Simulation summary

LiRuBi2O6 (space group R3) by DFT-r2SCAN (remark: not the ground state) -> volume per atom 12.6 A^3/atom